Computed values

Al$_3$InAsSb$_3$ (Cm) / r2SCAN+SOC / calculated E$_g$: 0.6 eV
Zn$_3$Sr (C2/m) / HSE06 / calculated E$_g$: 0.0 eV